First-principles data

Q: What does PET-OMat-S (machine-learned potential) give for hexagonal Sc2MnO3S [P-6m2, no. 187] (remark: doubtful: it relaxed to a cell whose proportions differ from the given one's by over 8%)?
A: The GH is 23.66 GPa, the Hill-averaged Young's modulus is 60.86 GPa, the elastic constant C11 is 193.6 GPa, the elastic constant C12 is 95.72 GPa, the elastic constant C13 is -11.42 GPa and the elastic constant C33 is 45.73 GPa.

Task: estimate the SevenNet-l3i5 (machine-learned potential) result for trigonal Sn7Si5 [P3m1, no. 156].
Answer: GH 15.19 GPa, Hill-averaged Young's modulus 41.63 GPa, elastic constant C11 72.28 GPa, elastic constant C12 40.06 GPa, elastic constant C13 42.09 GPa and elastic constant C33 90.10 GPa